{"formula": "Co4ZnIn3", "sg": "P4/mmm, no. 123", "xc": "LDA", "density of states within about 0.2 eV of the Fermi level [states/eV per atom]": 0.687}
{"formula": "SrCo2Ga2", "sg": "Fddd, no. 70", "xc": "HSEsol", "remark": "doubtful: the gap is so narrow that the bands may be inverted", "hole mass (harmonic mean over directions) [m_e]": 0.195}